## calcium fluoride (space group Fm-3m), vanadium substitutional on Ca
HSE06 results
nearest-neighbour V–F distance, charge state -1: 2.08 Å
off-center distance of the V dopant, charge state -1: 1.02 Å